DFT results

## monoclinic Mn$_{2}$Rb$_{3}$Cl$_{9}$ (space group C2/c)
r2SCAN+U+rVV10 results
Rb 4p electron count per atom (filled states): 6.0
centre of gravity of the occupied Rb 4p states with respect to the top of the valence band: -9.08 eV
Mn 3d electron count per atom (filled states): 5.1
centre of gravity of the occupied Mn 3d states with respect to the top of the valence band: -3.72 eV
Cl 3p electron count per atom (filled states): 5.6
centre of gravity of the occupied Cl 3p states with respect to the top of the valence band: -2.02 eV

## HfTiMnIr (space group F-43m)
r2SCAN results
Ir 5d electron count per atom (filled states): 7.9
occupied Ir 5d band center relative to the Fermi level: -4.08 eV

## Ag2NiVSe4 (space group P-42m)
r2SCAN+rVV10 results
Se 4p electron count per atom (filled states): 4.6
centre of gravity of the occupied Se 4p states with respect to the top of the valence band: -3.65 eV

## monoclinic Rh$_{3}$Er$_{2}$Ge$_{5}$ (space group C2/c)
r2SCAN results
Er 5d electron count per atom (filled states): 2.1
occupied Er 5d band center relative to the Fermi level: -3.06 eV
Rh 4d electron count per atom (filled states): 8.4
occupied Rh 4d band center relative to the Fermi level: -3.29 eV
Ge 4s electron count per atom (filled states): 1.3
occupied Ge 4s band center relative to the Fermi level: -9.37 eV

## La3GaSb (space group P21/m)
r2SCAN+rVV10 results
Ga 4p electron count per atom (filled states): 2.2
occupied Ga 4p band center relative to the Fermi level: -1.43 eV
Sb 5s electron count per atom (filled states): 1.5
occupied Sb 5s band center relative to the Fermi level: -9.17 eV
Sb 5p electron count per atom (filled states): 3.6
occupied Sb 5p band center relative to the Fermi level: -2.49 eV

## Nb5Mo4 (space group I4/mmm)
r2SCAN results
Nb 4d electron count per atom (filled states): 4.2
occupied Nb 4d band center relative to the Fermi level: -1.99 eV
Mo 4d electron count per atom (filled states): 5.2
occupied Mo 4d band center relative to the Fermi level: -2.10 eV

## cubic Sn$_{4}$Cu$_{3}$SrO$_{12}$ (space group Im$\bar{3}$)
r2SCAN results
O 2p electron count per atom (filled states): 5.1
centre of gravity of the occupied O 2p states with respect to the top of the valence band: -3.12 eV

## O3-NaScO2 (space group R-3m)
r2SCAN results
Sc 3d electron count per atom (filled states): 1.2
centre of gravity of the occupied Sc 3d states with respect to the top of the valence band: -2.03 eV
O 2p electron count per atom (filled states): 5.1
centre of gravity of the occupied O 2p states with respect to the top of the valence band: -1.51 eV

## monoclinic Zn$_{2}$AgBa$_{8}$ (space group C2/m)
r2SCAN results
Ba 5p electron count per atom (filled states): 6.0
occupied Ba 5p band center relative to the Fermi level: -14.51 eV
Ag 4d electron count per atom (filled states): 9.9
occupied Ag 4d band center relative to the Fermi level: -4.73 eV
Zn 3d electron count per atom (filled states): 10
occupied Zn 3d band center relative to the Fermi level: -7.02 eV

## orthorhombic NbInO$_{4}$ (space group Cmmm)
r2SCAN results
In 5s electron count per atom (filled states): 0.5
centre of gravity of the occupied In 5s states with respect to the top of the valence band: -5.03 eV
In 5p electron count per atom (filled states): 0.7
centre of gravity of the occupied In 5p states with respect to the top of the valence band: -3.49 eV
Nb 4d electron count per atom (filled states): 2.4
centre of gravity of the occupied Nb 4d states with respect to the top of the valence band: -3.81 eV

## orthorhombic ScLa$_{2}$SbO$_{7}$ (space group Imma)
r2SCAN results
Sb 5s electron count per atom (filled states): 0.7
centre of gravity of the occupied Sb 5s states with respect to the top of the valence band: -7.88 eV
Sb 5p electron count per atom (filled states): 1.1
centre of gravity of the occupied Sb 5p states with respect to the top of the valence band: -4.53 eV
O 2p electron count per atom (filled states): 4.9
centre of gravity of the occupied O 2p states with respect to the top of the valence band: -2.08 eV

## monoclinic BiCs$_{3}$F (space group P2$_{1}$/c)
r2SCAN+rVV10 results
F 2p electron count per atom (filled states): 5.8
centre of gravity of the occupied F 2p states with respect to the top of the valence band: -5.19 eV

## trigonal Bi$_{2}$Hf$_{4}$SbAs (space group P$\bar{3}$m1)
r2SCAN results
As 4p electron count per atom (filled states): 3.7
occupied As 4p band center relative to the Fermi level: -4.46 eV

## cubic Zn$_{3}$CdS$_{4}$ (space group P$\bar{4}$3m)
r2SCAN results
Cd 4d electron count per atom (filled states): 10
centre of gravity of the occupied Cd 4d states with respect to the top of the valence band: -7.67 eV
Zn 3d electron count per atom (filled states): 10
centre of gravity of the occupied Zn 3d states with respect to the top of the valence band: -6.08 eV
S 3p electron count per atom (filled states): 5.2
centre of gravity of the occupied S 3p states with respect to the top of the valence band: -2.41 eV

## tetragonal AlIn$_{2}$As$_{3}$ (space group I$\bar{4}$m2)
r2SCAN+rVV10 results
As 4p electron count per atom (filled states): 3.8
centre of gravity of the occupied As 4p states with respect to the top of the valence band: -2.64 eV

## triclinic CaMn$_{2}$P$_{4}$O$_{14}$ (space group P1)
r2SCAN+U results
Mn 3d electron count per atom (filled states): 4.9
centre of gravity of the occupied Mn 3d states with respect to the top of the valence band: -3.41 eV
P 3p electron count per atom (filled states): 1.1
centre of gravity of the occupied P 3p states with respect to the top of the valence band: -5.62 eV
O 2p electron count per atom (filled states): 5.1
centre of gravity of the occupied O 2p states with respect to the top of the valence band: -3.21 eV

## orthorhombic Ga$_{5}$CrTi$_{6}$ (space group Immm)
r2SCAN results
Ti 3d electron count per atom (filled states): 2.9
occupied Ti 3d band center relative to the Fermi level: -1.74 eV
Cr 3d electron count per atom (filled states): 5.0
occupied Cr 3d band center relative to the Fermi level: -2.00 eV
Ga 4s electron count per atom (filled states): 1.1
occupied Ga 4s band center relative to the Fermi level: -7.03 eV

## Ba3MnTi2O8 (space group P-3m1)
r2SCAN+U results
O 2p electron count per atom (filled states): 5.1
centre of gravity of the occupied O 2p states with respect to the top of the valence band: -2.65 eV

## triclinic Fe$_{3}$VSb$_{2}$P$_{6}$O$_{24}$ (space group P1)
r2SCAN+U results
Sb 5p electron count per atom (filled states): 1.3
centre of gravity of the occupied Sb 5p states with respect to the top of the valence band: -5.68 eV
P 3p electron count per atom (filled states): 1.0
centre of gravity of the occupied P 3p states with respect to the top of the valence band: -6.56 eV
O 2p electron count per atom (filled states): 5.1
centre of gravity of the occupied O 2p states with respect to the top of the valence band: -4.48 eV

## orthorhombic AlGa$_{3}$IrCa (space group Pmma)
r2SCAN results
Al 3p electron count per atom (filled states): 2.1
occupied Al 3p band center relative to the Fermi level: -3.80 eV

## U2O(PO4)2 (space group Cmce)
r2SCAN+U results
U 6d electron count per atom (filled states): 1.4
centre of gravity of the occupied U 6d states with respect to the top of the valence band: -5.25 eV
U 5f electron count per atom (filled states): 2.7
centre of gravity of the occupied U 5f states with respect to the top of the valence band: -0.92 eV
P 3p electron count per atom (filled states): 1.0
centre of gravity of the occupied P 3p states with respect to the top of the valence band: -6.97 eV

## tetragonal Mg$_{5}$LaSr$_{4}$ (space group P4/mmm)
r2SCAN results
La 5d electron count per atom (filled states): 2.9
occupied La 5d band center relative to the Fermi level: -1.06 eV
La 4f electron count per atom (filled states): 0.1
occupied La 4f band center relative to the Fermi level: -0.52 eV

## trigonal Ta$_{2}$AgS$_{4}$ (space group P3m1)
r2SCAN+rVV10 results
Ag 4d electron count per atom (filled states): 9.8
occupied Ag 4d band center relative to the Fermi level: -4.66 eV
Ta 5d electron count per atom (filled states): 3.9
S 3p electron count per atom (filled states): 4.5
occupied S 3p band center relative to the Fermi level: -3.97 eV

## orthorhombic Pt$_{4}$RhCr (space group Fddd)
r2SCAN results
Cr 3d electron count per atom (filled states): 4.8
occupied Cr 3d band center relative to the Fermi level: -2.19 eV
Rh 4d electron count per atom (filled states): 8.2
occupied Rh 4d band center relative to the Fermi level: -2.83 eV
Pt 5d electron count per atom (filled states): 8.9
occupied Pt 5d band center relative to the Fermi level: -3.67 eV